Crystal, Case, Functional, Remark, Result
low-density non-crystalline InGaZnO4 (mass density 4.75 g/cm³), "Ga atom (with a share of the trapped electrons; neighbours O at 1.85, 1.88 and 1.89 Å; nearest metal Zn at 2.45 Å; 4.6 Å from the defect) at interstitial H (charge -1; as a hydroxyl; nearest metals Zn at 2.6 Å, Zn at 2.7 Å, In at 3.0 Å, Ga at 3.5 Å and In at 3.8 Å)", LAK ΔSCF on r2SCAN geometries, "not checked against measurements; a learned potential made the glass; the structure isn't a minimum in HSE06; metals trap two of the electrons, and in HSE06 such forms are almost never as stable as charge +1; includes a lasting rearrangement of the glass; without the cell's charged background, about 0.2 eV higher per unit of positive charge", Ga 2p binding energy relative to the average for gallium in the defect-free film -0.93 eV
amorphous In-Ga oxide (In:Ga = 2:1), nearest metal to an H on metal at an O vacancy holding two H (charge 0), r2SCAN ΔSCF, not checked against measurements; a learned potential made the glass; some sites aren't minima in HSE06; some sites include a lasting rearrangement of the glass, "Ga 2p binding energy minus its mean value in the defect-free film (averaged over 9 Ga sites) -0.07 eV; lower end of the range of Ga 2p binding-energy shifts ΔEb at 9 Ga sites (zero at the Ga mean of the film without defects) -0.38 eV; Ga 2p BE shift vs. the defect-free film's Ga mean (highest of 9 sites occupied by Ga) 0.39 eV; 1σ spread of the Ga 2p core-level binding-energy shift over 9 sites where that atom is Ga 0.25 eV; mean core-level binding-energy shift ΔEB of Ga 2p (5 sites bonded to 3 O and 1 H, zero at the Ga average of the defect-free film) 0.01 eV; mean core-level binding-energy shift ΔEB of Ga 2p (4 sites bonded to 4 O and 1 H, zero at the Ga average of the defect-free film) -0.16 eV"
amorphous In-Ga-Zn oxide (In:Ga:Zn = 2:1:3), "Ga atom (neighbours O at 1.81, 1.88, 2.14 and 2.14 Å; H at 1.65 Å; nearest metal Zn at 2.94 Å; 1.65 Å from the defect) at an O vacancy holding one H (charge +1; as H on metal; the missing O was bonded to 2 In, 1 Ga and 1 Zn; nearest metals Ga at 1.7 Å, In at 2.2 Å, In at 2.5 Å, Zn at 2.5 Å and Ga at 3.2 Å)", HSE06 ΔSCF on r2SCAN geometries, "not checked against measurements; a learned potential made the glass; without the cell's charged background, about 0.2 eV higher per unit of positive charge", Ga 2p binding energy relative to the average for gallium in the defect-free film 0.20 eV
Al2O3 film on the As-terminated In0.5Ga0.5As(001) substrate, "Ga atom (bonded to 1 O at 1.81 Å and 3 As at 2.55 to 2.65 Å; bonded to the added O; 2.0 Å into the In0.5Ga0.5As from the interface) at an As dangling bond (backed by one Al, one Ga and one In) with O in place of the As (charge 0; 0.7 Å into the In0.5Ga0.5As from the interface) in a stack", r2SCAN ΔSCF on HSE06 geometries, atoms' shifts narrowly missed their lab check; one small model of the interface; the alloy is an ordered stand-in, Ga 2p BE shift vs. the same atom without the defect -0.07 eV
Al0.25Ga0.75N/GaN(0001) with the Al0.25Ga0.75N coherently strained to the substrate, Ga atom (bonded to 3 N at 1.97 to 2.10 Å and 1 Ga at 2.67 Å; 1.8 Å from the defect's centre; 6.4 Å into the GaN from the interface at the Ga face (0001) of GaN) at an N vacancy (charge -1; 6.2 Å into the GaN from the interface at the N face (000-1) of GaN) in a stack, HSE06 ΔSCF, atoms' shifts narrowly missed their lab check; one small model of the interface; the alloy is an ordered stand-in, Ga 2p binding energy shift referenced to the average in the interior of defect-free GaN -0.86 eV
amorphous indium gallium oxide with an atomic In:Ga ratio of 1:1, nearest metal to an H on metal at an O vacancy holding one H (charge +1), r2SCAN ΔSCF, "not checked against measurements; a learned potential made the glass; without the cell's charged background, about 0.2 eV higher per unit of positive charge; some sites include a lasting rearrangement of the glass", "Ga 2p binding energy minus its mean value in the defect-free film (averaged over 17 Ga sites) 0.16 eV; lower end of the range of Ga 2p binding-energy shifts ΔEb at 17 Ga sites (zero at the Ga mean of the film without defects) -0.26 eV; Ga 2p BE shift vs. the defect-free film's Ga mean (highest of 17 sites occupied by Ga) 0.82 eV; mean core-level binding-energy shift ΔEB of Ga 2p (10 sites bonded to 3 O and 1 H, zero at the Ga average of the defect-free film) 0.18 eV; mean core-level binding-energy shift ΔEB of Ga 2p (7 sites bonded to 4 O and 1 H, zero at the Ga average of the defect-free film) 0.13 eV"
amorphous In-Ga oxide (In:Ga = 1:2), "Ga atom (with a share of the trapped electrons; neighbours O at 1.87, 1.95 and 1.97 Å; nearest metal Ga at 2.42 Å; 1.6 Å from the defect) at an O vacancy (charge 0; the missing O was bonded to 3 Ga; nearest metals Ga at 1.4 Å, Ga at 1.6 Å, Ga at 2.3 Å, In at 3.2 Å and In at 3.7 Å)", LAK ΔSCF on r2SCAN geometries, not checked against measurements; a learned potential made the glass; includes a lasting rearrangement of the glass, Ga 2p binding energy relative to the average for gallium in the defect-free film -0.18 eV
amorphous indium gallium zinc oxide with an atomic ratio of In:Ga:Zn = 1:3:6, "Ga atom (with a share of the trapped electrons; neighbours O at 1.86, 1.87 and 1.87 Å; nearest metal Zn at 2.61 Å; 1.63 Å from the defect) at an O vacancy (charge 0; the missing O was bonded to 1 Ga and 3 Zn; nearest metals Ga at 1.6 Å, Zn at 1.7 Å, Zn at 1.8 Å, Zn at 2.7 Å and Zn at 3.0 Å)", HSE06 ΔSCF on r2SCAN geometries, not checked against measurements; a learned potential made the glass, Ga 2p binding energy relative to the average for gallium in the defect-free film -0.69 eV
amorphous indium gallium zinc oxide with an atomic ratio of In:Ga:Zn = 3:1:1, metal with a share of the trapped electrons at an O vacancy holding one H (charge -1; with two electrons trapped on metals), LAK ΔSCF on r2SCAN geometries, "not checked against measurements; a learned potential made the glass; without the cell's charged background, about 0.2 eV higher per unit of positive charge; most sites may ionize in a larger cell; some sites aren't minima in HSE06; some sites include a lasting rearrangement of the glass; most sites are probably less stable than at charge +1", Ga 2p binding energy minus its mean value in the defect-free film (averaged over 14 Ga sites) -0.50 eV; lower end of the range of Ga 2p binding-energy shifts ΔEb at 14 Ga sites (zero at the Ga mean of the film without defects) -0.98 eV; Ga 2p BE shift vs. the defect-free film's Ga mean (highest of 14 sites occupied by Ga) 0.07 eV
a-SiO2-coated a-InGaZnO4, Ga atom (bonded to 4 O at 1.83 to 1.90 Å; 2.4 Å from the defect's centre; 6.0 Å into the amorphous InGaZnO4 from the other interface) at an O vacancy with added H (charge +3; 6.3 Å into the amorphous InGaZnO4 from the interface) in a stack, HSE06 ΔSCF, atoms' shifts narrowly missed their lab check; one small model of the interface; includes a wider rearrangement of the stack; an unsure alignment; atoms move off their sites; the passivant doesn't stay bonded at the defect, EB − ⟨EB⟩ for Ga 2p (average taken inside the amorphous InGaZnO4 without the defect) 0.68 eV
SiO2/GaN structure with polar interfaces, Ga atom (bonded to 3 N at 1.85 to 1.87 Å; 0.0 Å from the defect's centre; 1.1 Å into the GaN from the interface at the Ga face (0001) of GaN) at a Ga dangling bond (backed by three N) (charge +1; 1.1 Å into the GaN from the interface at the Ga face (0001) of GaN) in a stack, PBEsol ΔSCF on HSE06 geometries, atoms' shifts narrowly missed their lab check; one small model of the interface, "Ga 2p BE shift vs. the same atom without the defect 1.75 eV; Ga 2p core-level shift in the initial-state approximation, with respect to the same atom in the absence of the defect 1.79 eV; final-state component of the Ga 2p CLS vs. the same atom in the defect-free cell -0.04 eV"
amorphous In-Ga-Zn oxide (In:Ga:Zn = 1:1:4), "Ga atom (with a share of the trapped electrons; neighbours O at 1.93, 2.01, 2.01 and 2.08 Å; nearest metal Ga at 2.65 Å; 1.6 Å from the defect) at an O vacancy (charge 0; the missing O was bonded to 2 Ga and 2 Zn; nearest metals Ga at 1.5 Å, Ga at 1.6 Å, Zn at 2.5 Å, Zn at 2.8 Å and Zn at 3.3 Å)", r2SCAN ΔSCF, not checked against measurements; a learned potential made the glass; includes a lasting rearrangement of the glass, Ga 2p binding energy relative to the average for gallium in the defect-free film -0.16 eV